trigonal Cr₂Cu₂MnSr₃W (P3m1) / r²SCAN / energy of formation: 0.49 eV per atom
tetragonal GaGe₂LiMn₂ (P4mm) / r²SCAN / net moment: 0.00 μB per atom